amorphous InGaZnO4 of low density (4.75 g/cm³), O atom (bonded to 2 Ga and 1 Zn at 1.83 to 1.99 Å) (the higher in coupling of 2 such), defect-free, quenched sample 4; LAK on r2SCAN geometries (remark: such values missed their lab check; a learned potential made the glass); ¹⁷O quadrupole coupling C_Q (eQV_zz/h) 4.69 MHz